Calculated properties

DFT-LDA run on Na₂IrF₆ (P-31m, no. 162), under 5 GPa pressure (remark: doubtful: it relaxed to a cell whose proportions differ from the given one's by over 8%) finished: density of states N(E) averaged over approximately E_F ± 0.2 eV = 0.816 states/eV per atom, spin polarization around the Fermi energy = -86.09 %, maximum site-projected spin moment = 0.578 Bohr magnetons
r2SCAN meta-GGA run on CoPt₇ (Fm-3m, no. 225), -1% isotropic strain within the (001) plane (remark: doubtful) finished: magnetic moment = 0.54 μB/atom
HSE06 hybrid DFT run on FePt₄Zn (P4/mmm, no. 123), -3% isotropic strain within the (001) plane finished: calculated band gap = 0.00 eV
MS0 run on Al₇PSb₆ (I-4m2, no. 119) finished: volume = 28.3 Å^3/atom
AM05 run on Hf₆ZnBi₂ (P-62m, no. 189) finished: density of states N(E) averaged over approximately E_F ± 0.2 eV = 0.438 states/eV per atom
rMS-RPBEl run on Ge₆Si₃C (R3m, no. 160) finished: density of states N(E) averaged over approximately E_F ± 0.2 eV = 0.054 states/eV per atom
DFT-LDA run on TaNb₇N₄ (P3m1, no. 156) finished: calculated band gap = 0.00 eV
vdW-DF2 run on α-KrF₂ (I4/mmm, no. 139), under 0.5 GPa pressure finished: calculated minimum direct energy gap = 3.424 eV